rhombohedral MnO₃Zr (R3̄); DFT (r2SCAN); ρ_calc 5.28 g/cm³; signed distance to the hull of all other phases (positive above) 62 meV atom⁻¹; atomisation energy per atom 6.44 eV/atom
orthorhombic O₁₂P₃Ti₂V (Cmcm); r2SCAN+U; bulk modulus B0 110 GPa
In2V2O7 (C2/m); DFT (r2SCAN) (remark: the magnetic order is undecided); total magnetic moment per atom 0.18 Bohr magnetons per atom
FeB-type HfB (Pnma); r2SCAN, for the best-conducting or the mean polarisation (remark: above a zero of ε1 at 1.73 eV that is too damped to count); lowest plasmon energy for the most conductive or the average polarisation 20.71 eV